Calculated properties

r2SCAN meta-GGA run on orthorhombic FeAlTiO₅ (Cmc2₁) finished: highest magnetic moment on any atom = 3.77 Bohr magnetons, magnetic polarization J = 0.00 T, energy gain of the FM state over the most stable alternative spin configuration = -142 meV per magnetic atom
the RPA on a second structure type (on r2SCAN's orbitals) run on tetragonal LiScGe (P4/nmm) finished: RPA-calculated relative energy E_rel of the C1_b (half-Heusler) structure = 92 meV/atom, absolute value of the energy difference ΔE with respect to the half-Heusler (C1_b) polymorph in the random-phase approximation = 92 meV/atom
r2SCAN+rVV10 run on hexagonal Pt₂TlBi(10-10) (P-6m2) finished: surface energy per unit area = 0.97 J/m2
r2SCAN linear response run on Co4ZnSi3 (R3), transition: Curie finished: TC^MFA (linear response) = 328 K, Weiss constant θ from linear-response Jij = 328 K, magnon band width W_mag (linear-response method) = 494 meV, linear-response spin-wave stiffness constant = 450 meV Å²
r2SCAN+U run on triclinic MgV₆O₅F₁₉ (P1) finished: calculated electronic band gap = 0.91 eV
r2SCAN+U run on MgZnFe4O8 (R3m) finished: magnetic moment = 0.71 Bohr magnetons per atom [measured: Mg0.5Zn0.5Fe2O4 (alloy, Fd-3m): saturation moment per atom 0.7 μB]
r2SCAN meta-GGA run on tetragonal SrCoSi₃ (I4mm) finished: density = 4.57 g/cm3, ΔE vs. competing phases = 109 meV/atom, crystal binding energy relative to isolated atoms = 4.46 eV per atom, density of states at the Fermi level = 0.39 per eV per atom
r2SCAN meta-GGA run on Mg9Si5 (P63/m) finished: energy release (−ΔE) on reactive uptake of N₂ = 5.17 eV per molecule, gravimetric N₂ uptake in the first step = 7.8 %
r2SCAN+rVV10 run on In2AlPS3 (Cm), (010) surface finished: surface energy per unit area = 0.62 J/m2
r2SCAN+rVV10 run on tetragonal Cs₂HgSiTe₄ (I-42m) finished: bulk modulus B0 = 20 GPa
r2SCAN meta-GGA run on hexagonal ScBC (P6₃/mmc) finished: magnetic moment = 0.00 Bohr magnetons per atom
r2SCAN meta-GGA run on triclinic ordered Ge₀.₃₁₂₅Si₀.₆₈₇₅(01-1) (P1) finished: surface energy per unit area = 1.35 J/m2
derived from ABINIT (r2SCAN) and from the RPA on formation and cohesion (on r2SCAN's orbitals) run on CsCl-type TiRu finished: absolute difference between the RPA and DFT formation energies = 0.044 eV per atom
PBEsol+DMFT at 600 K with a fixed double counting, paramagnetic run on Fe2Ni (P-3m1) finished: band gap of the paramagnetic state from DMFT = 0.0 eV, effective mass enhancement from dynamical mean-field theory = 3.82, DMFT electronic specific heat coefficient per formula unit = 75.1 mJ/(mol K²), largest DMFT instantaneous local moment m_inst along the spin quantisation axis = 2.37 Bohr magnetons, long-lived local magnetic moment (DMFT) = 1.74 Bohr magnetons
the RPA on formation and cohesion (on r2SCAN's orbitals) run on Heusler Co₂TiSn (Fm-3m) finished: RPA cohesive energy = 4.45 eV per atom
r2SCAN meta-GGA run on Ba2CaOsO6 (Fm-3m) finished: bulk modulus B0 = 125 GPa
diffusion Monte Carlo on cohesion (with LDA's fixed nodes, against r2SCAN) run on tetragonal Al₂SiTe (I-42d) finished: DMC correction to the cohesive energy = 0.03 eV per atom
derived from diffusion Monte Carlo on cohesion (with LDA's fixed nodes) and from the RPA on formation and cohesion (on r2SCAN's orbitals) run on monoclinic CaSbO₂Cl (P2₁/m) finished: RPA underestimate of E_coh = 0.24 eV per atom
AFQMC on cohesion (against r2SCAN) run on tetragonal Sr₂CaF₆ (I4/mmm) finished: ΔE_coh (AFQMC − DFT) = -0.09 eV per atom
r2SCAN meta-GGA run on kesterite Cu₂BeSnSe₄ finished: calculated minimum direct energy gap = 0.47 eV
r2SCAN meta-GGA run on orthorhombic Ca₂LaO₂(AsO₄) (Cmc2₁), no spin finished: formation enthalpy = -2.88 eV per atom
r2SCAN+DMFT at 600 K with J = 0 eV, paramagnetic run on Ruddlesden-Popper Sr₃Mo₂O₇ (I4/mmm), j: 0.0, double counting: following, bands: r2scan, kelvin: 600 finished: band gap of the paramagnetic state from DMFT = 0.0 eV, effective mass enhancement from dynamical mean-field theory = 1.35, DMFT electronic specific heat coefficient per formula unit = 25.3 mJ/(mol K²), maximum persistent local magnetic moment along one axis in the paramagnetic state (DMFT) = 0.26 Bohr magnetons, largest DMFT instantaneous local moment m_inst along the spin quantisation axis = 1.532 Bohr magnetons
r2SCAN meta-GGA run on hexagonal ordered Mg₇Ga₀.₅Al₀.₅(10-10) (P-6m2) finished: surface energy per unit area = 0.69 J/m2
r2SCAN+rVV10 run on zinc telluride finished: elastic shear modulus = 25.2 GPa, modulus of elasticity = 65.1 GPa [measured: shear modulus 23.5 GPa, Young's modulus 61.1 GPa]